Computed values

rev-vdW-DF2 predicts that InScYN3 (space group I4mm) (+2% biaxial strain in the (100) plane) has a hole effective mass (harmonic mean over directions) of 0.368 m₀.
DFT-PBEsol predicts that chromous fluoride (space group P21/c) (+2.25% uniaxial strain along [100], other dimensions held) (remark: doubtful) has a hole effective mass (harmonic mean over directions) of 5.359 m₀.
DFT-PBEsol predicts that Cs3ZnCl5 (space group I4/mcm) (-3% uniaxial strain along [110]) (remark: doubtful) has a hole effective mass (harmonic mean over directions) of 1.931 m₀.
DFT (LDA) predicts that Zn3SSe2 (space group P3m1) (-0.5% uniaxial strain along [1-100]) has a hole effective mass (harmonic mean over directions) of 0.248 m₀, a strain energy per atom of 0.146 meV atom⁻¹ and a uniaxial stress (+ tensile, − compressive) of -0.451 GPa.
DFT-PBEsol gives Ag3CsO2 (space group P-3m1) a hole effective mass (harmonic mean over directions) of 0.736 m₀.
DFT-PBE predicts that zinc silicon nitride (space group P21/c) (-0.5% biaxial strain in the (001) plane) (remark: doubtful) has a hole effective mass (harmonic mean over directions) of 1.161 m₀.
DFT-PBEsol gives Cu2InAlO4 (space group C2/m) (remark: doubtful) a hole effective mass (harmonic mean over directions) of 2.958 m₀.
DFT (LDA) predicts that tin(II) oxide (space group Cmc21) (remark: doubtful: it relaxed to a cell whose proportions differ from the given one's by over 8%) has a hole effective mass (harmonic mean over directions) of 0.753 m₀.